## individual Nb adatom at the Al(111) B-step with triangular microfacets
r2SCAN+rVV10 results
remark: this method missed its lab check on barriers; the adatom is metastable, as it's lower once it enters or rearranges the surface; it may sink or react before it hops; the adatom is partly embedded, or the surface buckles under it
step-edge diffusion barrier (hopping along the step's foot): 0.202 eV

## a single Cu adatom at an A step (with a square microfacet) of Ti(0001)
r2SCAN+rVV10 results
remark: this method missed its lab check on barriers
step-edge diffusion barrier (hopping along the step's foot): 0.323 eV
step-descent barrier by hopping, from the upper step edge: 0.745 eV
E_ex for descent of the step (from the upper edge): 0.232 eV

## stepped Nb(110) surface with a single Ni adatom at a close-packed step
r2SCAN+rVV10 results
remark: this method missed its lab check on barriers; the program warned about an electronic state; the slab's magnetism may be an artefact
step-edge diffusion barrier (hopping along the step's foot): 0.427 eV

## individual Fe adatom at the Hf(0001) B-step with triangular microfacets
GGA-PBEsol results
remark: the same calculation in r2SCAN+rVV10 missed its lab check on barriers; the adatom is metastable, as it's lower once it enters or rearranges the surface; functionals disagree on its spin
step-edge diffusion barrier (hopping along the step's foot): 0.096 eV
ESB for a descending hop (descent transition state relative to terrace transition state): 1.042 eV
E_ex for descent of the step (from the upper edge): 0.319 eV
ESB for descent by exchange (descent transition state relative to terrace transition state): -0.139 eV